Computed values

InGaZnO₄ with an amorphous structure, Zn atom (bonded to 5 O; 3.95 Å from the defect) at an O vacancy holding one H (charge -1; as H on metal; the missing O was bonded to 1 In, 1 Ga and 2 Zn; nearest metals Ga at 1.7 Å, Zn at 2.0 Å, Zn at 2.4 Å, In at 3.1 Å and Ga at 3.2 Å); HSE06 on r2SCAN geometries (remark: such values missed their lab check; a learned potential made the glass; it may ionize in a larger cell; metals trap two of the electrons, and in HSE06 such forms are almost never as stable as charge +1); ⁶⁷Zn quadrupolar coupling constant C_Q 15.8 MHz